| Crystal | System | Theory | Remark | Mean nearest-neighbor distance of Cl [Å] | Shortest nearest-neighbor distance of Cl [Å] | Longest nearest-neighbor distance of Cl [Å] | Displacement of Cl from the lattice site [Å] | Mean nearest-neighbor distance of the replaced atom in the undoped host [Å] |
|---|---|---|---|---|---|---|---|---|
| hexagonal GaN (P63mc) with Cl substituting for 6.25% of the N atoms (2.7×10²¹ cm⁻³) | ordered array of charge-neutral dopants, undoped r2SCAN cell parameters, dopant point group 3m | r2SCAN | not checked against measurements; the structure may be peculiar to so small a cell | 2.408 | 2.340 | 2.430 | 0.03 | 1.948 |